Simulation summary

- Co-Cu compound CoCu [Pm-3m]: PET-OMat-S (machine-learned potential) relative energy vs. the P-6m2 polymorph 111.0 meV atom⁻¹